{"compound": "Ga2AlSbAs2", "space_group": "Imm2, #44", "method": "HSE06@PBE", "calculated band gap [eV]": 0.91}
{"compound": "Ge2SiN4", "space_group": "Pm, #6", "system": "+2% uniaxial strain along [010]", "method": "HSE06", "calculated band gap [eV]": 4.52}
{"compound": "ScPb2TaO6", "space_group": "Pmm2", "method": "MACE-MPA-0 (machine-learned potential)", "V/N [Å3/atom]": 14.2}
{"compound": "Al5GaN6", "space_group": "P31m, #157", "method": "PBE", "V/N [Å3/atom]": 10.8}
{"compound": "ordered W0.5Mo0.5O3", "space_group": "P4mm, #99", "system": "at 3 GPa", "method": "PBE", "wavenumber of the lowest-lying optical phonon at the Brillouin zone centre (negative if imaginary) [cm-1]": -296.3}
{"compound": "NbMo", "space_group": "Pm-3m, #221", "method": "optB88-vdW", "remark": "doubtful", "mean carrier speed at the Fermi energy [10⁵ m/s]": 8.297}
{"compound": "Co2PtNiSi4", "space_group": "Pm", "system": "-2.4% uniaxial strain along [010]", "method": "GFN1-xTB (tight binding)", "remark": "doubtful: it relaxed to a cell whose proportions differ from the given one's by over 8%", "V/N [Å3/atom]": 13.6}
{"compound": "Ta4VN5", "space_group": "P-6m2", "system": "+1.6% biaxial strain in the (0001) plane", "method": "SCAN", "V/N [Å3/atom]": 10.6}
{"compound": "Ag2O3", "space_group": "Pn-3m", "method": "r2SCAN", "density of states N(E) averaged over approximately E_F ± 0.2 eV [states/eV per atom]": 0.739}
{"compound": "ZrGe2SiO8", "space_group": "C2", "method": "MACE-MPA-0 (machine-learned potential)", "V/N [Å3/atom]": 18.1}
{"compound": "ferroelectric lithium niobate", "space_group": "R3c, #161", "system": "+0.75% biaxial strain in the (0001) plane", "method": "MACE-MPA-0 (machine-learned potential)", "strain energy [meV/atom]": 0.774, "mean in-plane stress (negative in compression) [GPa]": 1.467}
{"compound": "Cu2NiAl", "space_group": "Fm-3m", "system": "at 6 GPa", "method": "SevenNet-l3i5 (machine-learned potential)", "wavenumber of the lowest-lying optical phonon at the Brillouin zone centre (negative if imaginary) [cm-1]": 188.6}
{"compound": "cubic titanium carbide", "system": "+2% uniaxial strain along [001]", "method": "r2SCAN", "wavenumber of the lowest-lying optical phonon at the Brillouin zone centre (negative if imaginary) [cm-1]": 461.7}
{"compound": "SnZrN2", "space_group": "Ima2, #46", "method": "PBE", "hole effective mass m_h* harmonically averaged over directions [m0]": 0.637}
{"compound": "B4N3P", "space_group": "Cm, #8", "method": "r2SCAN", "hole effective mass m_h* harmonically averaged over directions [m0]": 0.343}
{"compound": "CdZn2Te3", "space_group": "Cm", "system": "Cm order with 44% unlike pairs", "method": "Stillinger-Weber (force field)", "G_VRH [GPa]": 21.72, "E_Hill [GPa]": 57.24, "VRH Poisson's ratio": 0.318, "polycrystalline longitudinal sound velocity [km s⁻¹]": 3.760, "polycrystalline shear wave velocity [km s⁻¹]": 1.943, "Debye temperature from elastic constants [K]": 208.2}